First-principles data

Hf₃PtS₆Se₂ (C2/m, monoclinic); vdW-DF (remark: doubtful: it includes the strain energy of another functional's geometry); formation energy: -1.32 eV/atom
I₄Sb₄Se₃Te (P3m1, trigonal); r2SCAN+D3(BJ); formation energy: -0.42 eV/atom
PtSeTe (P-3m1, trigonal); rMS-RPBEl (remark: doubtful: it includes the strain energy of another functional's geometry); formation energy: -0.33 eV/atom
Na2US3 (C2/m); PBEsol; formation energy: -1.34 eV/atom
Hf2ZrCo2Ga6 (Pmmn); PBE; formation energy: -0.45 eV/atom
Zr2Ti2Au (Cmmm); PET-OMat-S (machine-learned potential); formation energy: -0.18 eV/atom
AgCu₅Sn₂ (Pmm2, orthorhombic); PBEsol; formation energy: 0.00 eV/atom
Se₄TaTe₂W₂ (P3m1, trigonal); r2SCAN (remark: doubtful: it includes the strain energy of another functional's geometry); formation energy: -0.46 eV/atom
Cs₄O₄Pt (C2/m, monoclinic); TPSS (remark: doubtful: it includes the strain energy of another functional's geometry); formation energy: -1.04 eV/atom
MnPdS₂ (R-3m, rhombohedral); RPA@PBEsol (remark: doubtful: it includes the strain energy of another functional's geometry); formation energy: -0.50 eV/atom
CuNiSn₈ (C222, orthorhombic); PBEsol; formation energy: -0.10 eV/atom
Sr3Rh7Cu2 (R-3m); AM05 (remark: doubtful: it includes the strain energy of another functional's geometry); formation energy: -0.08 eV/atom
GdZnAsO (P4/nmm); r2SCAN; formation energy: -2.02 eV/atom
BS (P6₃/mmc, hexagonal); HSE06 (remark: doubtful: it includes the strain energy of another functional's geometry); formation energy: 1.03 eV/atom
Au₅Os₄ (I4/mmm, tetragonal); PET-OMat-S (machine-learned potential); formation energy: 0.48 eV/atom
Cu₂MgNb (Fm-3m, cubic); PET-OMat-S (machine-learned potential); formation energy: 0.08 eV/atom
Sr6TaSe8 (Fm-3m); r2SCAN; formation energy: -1.98 eV/atom
LiSSb (P2₁/m, monoclinic); vdW-DF2; formation energy: -0.91 eV/atom
Fe₄PdPt₃ (C2/m, monoclinic); HSE06 (remark: doubtful: it includes the strain energy of another functional's geometry); formation energy: -0.46 eV/atom
ordered CdSn₀.₅Ge₀.₅AsSb (P1, triclinic); AM05 (remark: doubtful: it includes the strain energy of another functional's geometry); formation energy: -0.02 eV/atom
Al₅TaTi₄ (P4/mmm, tetragonal); SCAN; formation energy: -0.42 eV/atom
ordered Ge₀.₂Sn₀.₈S₀.₄Te₀.₆ (I4/mmm, tetragonal); PET-MAD-S 1.6 (machine-learned potential); formation energy: -0.22 eV/atom
ordered Na₂CuP₀.₅Sb₀.₅ (Amm2, orthorhombic); HSE06; formation energy: -0.40 eV/atom
Ag₄La₅Sn (P4/mmm, tetragonal); LAK (remark: doubtful: it includes the strain energy of another functional's geometry); formation energy: -0.30 eV/atom
NbS₇SeSn₃ (R3m, rhombohedral); MACE-MPA-0 (machine-learned potential); formation energy: -0.51 eV/atom
SSe₃Te₂Ti₃ (P3m1, trigonal); LDA (remark: doubtful: it includes the strain energy of another functional's geometry); formation energy: -1.05 eV/atom
Fe₅Si (C2/m, monoclinic), FM; r2SCAN+rVV10 (remark: doubtful: it includes the strain energy of another functional's geometry); formation energy: -0.13 eV/atom
Cu₃PTe₄ (P-43m, cubic); HSE06 (remark: doubtful: it includes the strain energy of another functional's geometry); formation energy: -0.06 eV/atom
HfS₂Se₂V (P-3m1, trigonal); LDA; formation energy: -1.29 eV/atom
S₅TeZn₆ (R3, rhombohedral); PET-OMat-S (machine-learned potential); formation energy: -0.73 eV/atom
GaMg₂N (R-3m, rhombohedral); PBEsol; formation energy: -0.46 eV/atom
Bi₄Mg₅Sr (P-3m1, trigonal); PBEsol; formation energy: -0.42 eV/atom